The ligand transfer F* + SnCl4 → Cl* + SnFCl3, which hands Cl to a top Ga atom (originally bonded to 3 F and 2 O) on fluorinated β-Ga2O3(010), θ(F) = 11.6 nm⁻² (in-plane supercell area: 1.37 nm2) was studied in ωB97M-V//r²SCAN+rVV10 (remark: not checked against measurements; the surface is metastable, as it has a lower form), where its energy of the lowest-energy bound state located relative to the separated reactants equals -1.80 eV and its energy of the separated products relative to the most strongly bound state found equals 1.77 eV.